Simulation summary

Q: What does r²SCAN+rVV10 give for a substrate-free Hf0.5Zr0.5O2 film with a thickness of 4 cation layers, cut parallel to the (110) plane of the polar Pca21 crystal (polar c axis, layer-by-layer Hf/Zr ordering, no adsorbates) (remark: not checked against measurements)?
A: The average surface M–O_2c bond length is 2.00 Å, the average net atomic charge (Bader) of surface oxygen with 2 cation neighbors is -1.25 e, the average surface M–O_3c bond length is 2.10 Å and the average net atomic charge (Bader) of surface oxygen with 3 cation neighbors is -1.31 e.